Task: estimate the r²SCAN on HSE06 geometries result for As on Zr's site in monoclinic ZrO2 (P21/c) (charge -2, spin 1/2, about C1 symmetry, nucleus: O with 3 Zr at 2.06 to 2.17 Å, 3.34 Å from the atom with the most spin) (remark: this charge is never the stable one; in a test radical the isotropic part was over 25% off the all-electron value).
Answer: isotropic ¹⁷O hyperfine coupling a -12.0 MHz and axial ¹⁷O hyperfine coupling b (A∥ = a + 2b) -3.09 MHz

Q: What does r²SCAN on HSE06 geometries give for copper incorporated on the hafnium sublattice (CuHf) in HfZrO4 (Pc, monoclinic) (polar orthorhombic phase, Hf and Zr in alternate (001) planes, charge +2, spin 3/2, about C1 symmetry, nucleus: O with 1 Hf at 2.04 Å, 1 Zr at 2.15 Å and 1 O at 2.31 Å, 2.88 Å from the atom with the most spin) (remark: a lower, rearranged state exists; in a test radical the isotropic part was over 25% off the all-electron value)?
A: The isotropic ¹⁷O hyperfine coupling a is -27.1 MHz and the axial ¹⁷O hyperfine coupling b (A∥ = a + 2b) is -34.7 MHz.

Task: estimate the r²SCAN on HSE06 geometries result for magnesium incorporated on the silicon sublattice neighboring nitrogen incorporated on the oxygen sublattice (MgSi–NO) in quartz (SiO2) (P3221, trigonal) (charge -1, spin 1, about C1 symmetry, nucleus: O with 2 Si at 1.60 to 1.62 Å, 2.69 Å from the atom with the most spin) (remark: in a test radical the isotropic part was over 25% off the all-electron value).
Answer: isotropic ¹⁷O hyperfine coupling a -1.86 MHz and axial ¹⁷O hyperfine coupling b (A∥ = a + 2b) -3.22 MHz

Task: estimate the DD-PBE0 on HSE06 geometries result for interstitial Mo in monoclinic HfO2 (P21/c) (charge -3, spin 1/2, about C1 symmetry, nucleus: O with 4 Hf at 2.17 to 2.28 Å and 1 Mo at 2.23 Å, 2.23 Å from the atom with the most spin) (remark: this charge is never the stable one).
Answer: isotropic ¹⁷O hyperfine coupling a -43.5 MHz, axial ¹⁷O hyperfine coupling b (A∥ = a + 2b) -3.42 MHz, quadrupole coupling eQVzz/h of ¹⁷O -1.57 MHz and net spin on the atom (in its Voronoi cell) 0.024 electrons

Task: estimate the hybrid DFT (HSE06) result for Cr on Zn's site in wurtzite ZnO (P63mc) (charge +2, spin 1, about C3v symmetry, nucleus: O with 1 Cr at 1.79 Å and 3 Zn at 2.11 Å, 1.79 Å from the atom with the most spin).
Answer: isotropic ¹⁷O hyperfine coupling a 1.06 MHz, axial ¹⁷O hyperfine coupling b (A∥ = a + 2b) 4.49 MHz, quadrupole coupling eQVzz/h of ¹⁷O -2.40 MHz, field-gradient asymmetry η 0.00, net spin on the atom (in its Voronoi cell) 0.024 electrons and net p spin on the atom (in its PAW sphere) 0.007 electrons

Task: estimate the PBEsol on HSE06 geometries result for carbon incorporated on the oxygen sublattice neighboring the oxygen vacancy (CO–VO) in α-Al2O3 (R-3c, rhombohedral) (charge -1, spin 1/2, about C1 symmetry, nucleus: O with 4 Al at 1.88 to 1.99 Å, 1.95 Å from the atom with the most spin).
Answer: isotropic ¹⁷O hyperfine coupling a -26.8 MHz, axial ¹⁷O hyperfine coupling b (A∥ = a + 2b) -3.46 MHz, quadrupole coupling eQVzz/h of ¹⁷O 2.57 MHz and net spin on the atom (in its Voronoi cell) 0.025 electrons

Task: estimate the DD-PBE0 on HSE06 geometries result for aluminum incorporated on the indium sublattice (AlIn) in bixbyite In2O3 (charge +1, spin 1/2, on the In site with 6 O at a mean 2.19 Å, about C2 symmetry, nucleus: O with 1 Al at 1.93 Å and 2 In at 2.33 to 2.34 Å, with the most spin, mean of 2 alike).
Answer: isotropic ¹⁷O hyperfine coupling a -59.8 MHz, axial ¹⁷O hyperfine coupling b (A∥ = a + 2b) -74.2 MHz, quadrupole coupling eQVzz/h of ¹⁷O -7.16 MHz and net spin on the atom (in its Voronoi cell) 0.468 electrons

Task: estimate the r²SCAN on HSE06 geometries result for antisite nitrogen on the oxygen sublattice neighboring interstitial hydrogen (N_O–H_i) in Si2N2O (Cmc21, orthorhombic) (charge -1, spin 1/2, about Cs symmetry, nucleus: O with 2 Si at 1.62 Å, 3.44 Å from the atom with the most spin) (remark: this charge is never the stable one; in a test radical the isotropic part was over 25% off the all-electron value).
Answer: isotropic ¹⁷O hyperfine coupling a -28.5 MHz and axial ¹⁷O hyperfine coupling b (A∥ = a + 2b) -4.18 MHz

Task: estimate the DD-PBE0 on HSE06 geometries result for a vacancy of O in HfSiO4 (I41/amd) (charge +1, spin 1/2, about Cs symmetry, nucleus: O with 1 Si at 1.61 Å and 2 Hf at 2.13 to 2.29 Å, 1.61 Å from the atom with the most spin, mean of 2 alike) (remark: this charge is never the stable one).
Answer: isotropic ¹⁷O hyperfine coupling a -30.1 MHz, axial ¹⁷O hyperfine coupling b (A∥ = a + 2b) -9.30 MHz, quadrupole coupling eQVzz/h of ¹⁷O -3.11 MHz and net spin on the atom (in its Voronoi cell) 0.054 electrons

Q: What does r²SCAN on HSE06 geometries give for tin incorporated on the indium sublattice neighboring the zinc vacancy (SnIn–VZn) in InGaZnO4 (P2/m, monoclinic) (Ga and Zn ordered in rows, charge 0, spin 1/2, on the In site with 6 O at a mean 2.19 Å, about C1 symmetry, nucleus: O with 2 Ga at 1.87 to 2.17 Å and 2 Zn at 2.00 to 2.02 Å, 2.53 Å from the atom with the most spin) (remark: this charge is never the stable one; in a test radical the isotropic part was over 25% off the all-electron value)?
A: The isotropic ¹⁷O hyperfine coupling a is -13.8 MHz and the axial ¹⁷O hyperfine coupling b (A∥ = a + 2b) is -16.6 MHz.

Task: estimate the hybrid DFT (HSE06) result for phosphorus incorporated on the oxygen sublattice (PO) in monoclinic Ga2O3 (charge +2, spin 1/2, on the O site with 3 Ga at a mean 1.91 Å, about C1 symmetry, nucleus: O with 3 Ga at 1.82 to 1.92 Å, 3.07 Å from the atom with the most spin) (remark: this charge is never the stable one).
Answer: isotropic ¹⁷O hyperfine coupling a -13.1 MHz, axial ¹⁷O hyperfine coupling b (A∥ = a + 2b) -5.10 MHz, quadrupole coupling eQVzz/h of ¹⁷O 6.64 MHz, field-gradient asymmetry η 0.18, net spin on the atom (in its Voronoi cell) 0.031 electrons and net s spin on the atom (in its PAW sphere) 0.002 electrons

Task: estimate the hybrid DFT (HSE06) result for Fe on Ti's site in anatase TiO2 (I41/amd) (charge +1, spin 3/2, about D2d symmetry, nucleus: O with 3 Ti at 1.93 to 1.98 Å, 3.87 Å from the atom with the most spin, mean of 8 alike) (remark: a lower, rearranged state exists).
Answer: isotropic ¹⁷O hyperfine coupling a -0.18 MHz, axial ¹⁷O hyperfine coupling b (A∥ = a + 2b) -0.27 MHz, quadrupole coupling eQVzz/h of ¹⁷O -1.27 MHz, field-gradient asymmetry η 0.56, net spin on the atom (in its Voronoi cell) 0.002 electrons and net p spin on the atom (in its PAW sphere) 0.002 electrons

Task: estimate the DD-PBE0 on HSE06 geometries result for aluminum incorporated on the germanium sublattice (AlGe) in rutile GeO2 (charge 0, spin 1/2, about Cs symmetry, nucleus: O with 1 Al at 1.97 Å and 2 Ge at 1.98 to 2.02 Å, with the most spin).
Answer: isotropic ¹⁷O hyperfine coupling a -53.8 MHz, axial ¹⁷O hyperfine coupling b (A∥ = a + 2b) -121 MHz, quadrupole coupling eQVzz/h of ¹⁷O -11.1 MHz and net spin on the atom (in its Voronoi cell) 0.790 electrons